Simulation summary

DFT (r2SCAN) predicts that the V11Ru (001) surface (Immm) (6.2 Å film) has a density of states within about 0.2 eV of the Fermi level of 1.377 states/eV per atom. DFT-LDA predicts that the TiPd4 (001) surface (I4/m) (5.8 Å film) has a calculated band gap of 0.00 eV. hybrid DFT (HSE06) predicts that a neutral oxygen vacancy (V_O) (site 2 of 2) in NaZnSO4F (C2/c) (32-atom cell, from the pure elements) (remark: doubtful: it includes the strain energy of another functional's geometry) has a defect formation energy of 2.89 eV. DFT (PBEsol) predicts that phosphorus on the selenium site (P_Se) in Cu3NbS3Se (R3m) (1 in 4) has a substitution energy of 1.61 eV.